Calculated properties

GGA-PBEsol gives orthorhombic Co-Cu-Fe-Ni compound Co6Cu2FeNi in Amm2 (same cell size and shape as Co6Pd2FeNi) an electronic density of states near the Fermi level (within about 0.2 eV) of 0.953 states/eV per atom, a degree of spin polarisation around EF of -64.11 % and a highest spin magnetic moment among all atomic sites of 2.665 μ_B. vdW-DF-cx predicts that orthorhombic tin sulfide Sn3S in Pmm2 ((001) biaxial strain, ε∥ = +3%, ε⊥ = 0) has a total energy per atom referenced to zero strain of 17.96 meV/atom and an avg. in-plane stress (+ = tension) of 3.227 GPa.